Simulation summary

According to rev-vdW-DF2, CHC adsorbed on Ir(111) with an N precoverage of 5.8 nm⁻² (1.03 nm² cell) (remark: the layer rearranges into a higher form than its reference, and a lower one may exist) has a nearest surface Ir distance from adsorbate C of 1.91 Å, a d(C–C) in the adsorbate of 1.34 Å and a length of the C–H bond in the adsorbed state of 1.09 Å.